DFT results

Ta3W [R-3m], neutral W vacancy, 32-atom cell, W-rich by PBEsol → E_form 3.98 eV
V4MoPt5 [P4/mmm], (110) surface, 3.8 Å film by r²SCAN → density of states within about 0.2 eV of the Fermi energy 1.105 states/eV per atom
Ca₂AgN [#63], (110) slab, 10.4 Å thick layer by PBEsol → E_surf 1.04 J m-2
Be₂ZnTe₃ [#9], Cu substituting for Zn, 1 of 6 replaced by r2SCAN+SOC (remark: doubtful: it includes the strain energy of another functional's geometry) → energy of substitution 1.28 eV